[DD-PBE0 on HSE06 geometries] monoclinic HfO2, copper-lanthanum pair (Cu_i–La_Hf), charge +1, spin 1/2, about C1 symmetry, nucleus: Cu with 4 O at 1.91 to 1.92 Å and 2 Hf at 2.56 Å, part of the defect and with the most spin (remark: transition-metal guests' couplings missed their lab check; the orbital term is left out, and may be large): axial ⁶³Cu hyperfine coupling b (A∥ = a + 2b) = -249 MHz